Computed values

| compound | symmetry | system | theory | remark | result |
|---|---|---|---|---|---|
| chalcopyrite MgSiP2 | - | P-on-Si antisite, under the most favorable growth conditions for the defect | r2SCAN with HSE06 band edges | further charges may be stable | formation energy in the +1 charge state with the Fermi level at the valence band maximum -0.31 eV; formation energy in the -1 charge state with the Fermi level at the valence band maximum 3.59 eV |
| La5Sn3C | P63/mcm | (0001) surface, ending in La2C over La3Sn3 | DFT (r2SCAN) | - | work function 2.00 eV |
| orthorhombic Y3SiTe2(010) surface | Immm, #71 | top layer Y3SiTe2, then Y3SiTe2 | r2SCAN+rVV10 | - | mean in-plane tensile surface stress 1.3 N/m |
| rhombohedral BaTiO3 | - | substitutional Nb on the Ti site | r2SCAN with HSE06 band edges | further charges may be stable | no. of unpaired e⁻ (charge +1) 0.00; no. of unpaired e⁻ (charge 0) 1 |
| cubic Pa3Rh3Sb4 | I-43d, #220 | substitutional O on the Sb site | r2SCAN with HSE06 band edges | - | transition level ε(2-/-) measured from the VBM 0.54 eV; transition level ε(2-/-) measured down from the CBM 0.37 eV |
| Ba(ClO3)2·H2O | C2/c | K on Ba's site | r2SCAN with HSE06 band edges | further charges may be stable | transition level ε(-/0) measured from the VBM 1.77 eV; transition level ε(-/0) measured down from the CBM 5.33 eV |
| monoclinic In2Ti2O7 | C2/m, #12 | substitutional Cl on the O site, 8j, frac. coords. 0.23 0.17 0.21 | r2SCAN with HSE06 band edges | further charges may be stable | emission FWHM at 300 K for hole capture in charge state 0 0.65 eV |
| monoclinic NiSe2I | C2/m, #12 | - | r2SCAN+rVV10 | - | density of states at the Fermi level with spin-orbit coupling 0.47 per eV per atom |